DFT results

| Compound | Space group | System | Method | Remark | S (600 K, doping 1e+18 cm⁻³) [μV/K] | S (600 K, doping 1e+19 cm⁻³) [μV/K] | S (600 K, doping 1e+20 cm⁻³) [μV/K] | S (600 K, doping 1e+21 cm⁻³) [μV/K] |
|---|---|---|---|---|---|---|---|---|
| LiInP2O7 | P21 | holes | r2SCAN+SOC | The holes are so heavy that they may hop rather than move in bands, which the calculation assumes | 812 | 613 | 415 | 214 |
| ordered CaZr$_{0.5}$Ti$_{0.5}$SiO$_{5}$ | P$\bar{1}$, triclinic | electron carriers | HSE06+SOC | The electrons are so heavy that they may hop rather than move in bands, which the calculation assumes | -778 | -580 | -380 | -176 |